DFT results

SCAN predicts that CdMn2ZnTe4 (R3m) (+1.6% uniaxial strain along [11-20]) has a magnetic moment of 1.25 μ_B/atom.
PBE predicts that TiCrSb2 (P-3m1) has a magnetic moment of 0.49 μ_B/atom.
HSE06@PBE predicts that a freestanding sheet of Ga6Te3Se2S has a calculated E_gap of 2.15 eV.
PBEsol predicts that Pb6O (P-31c) has an average volume per atom of 26.5 Å^3/atom.
rigid-ion Morse (force field) gives BaFe2ZrO6 (R3) a Hill shear modulus of 69.12 GPa, an isotropic Young's modulus in the Voigt–Reuss–Hill (VRH) scheme of 179.3 GPa, a C11 of 286.0 GPa, a C12 of 124.0 GPa, a C13 of 78.69 GPa and a C33 of 214.7 GPa.
r2SCAN gives InAlNAs (Pmm2) a min. optical phonon freq. at Γ (imag. as negative) of 115.1 1/cm.
PBEsol predicts that PdPt5Ge3 (Amm2) (under an applied pressure of 4 GPa) has a unit cell dimension a of 3.502 Å, a b-axis length of 11.51 Å, a lattice parameter c of 6.645 Å, a theoretical density of 16.12 g/cm^3, an avg. NN distance rNN of 2.489 Å and a minimum first-shell distance around Ge of 2.431 Å.
MACE-MPA-0+D3(BJ) (machine-learned potential) predicts that LuScTa2O8 (P2) (remark: without LO-TO splitting) has a highest optical phonon frequency at Γ of 810 1/cm.